Calculated properties

crystal & space group & system & method & remark & result \\
\hline
Zn₂PdHf & F4̄3m & - & r2SCAN & - & density of electronic states g(E) within roughly 0.2 eV on either side of the Fermi level 0.376 states/eV per atom; average v_F 5.163 10⁵ m/s \\
Sn₂NiMg (100) surface & Cmmm & 9.2 Å slab & LDA & doubtful & density of electronic states g(E) within roughly 0.2 eV on either side of the Fermi level 0.588 states/eV per atom \\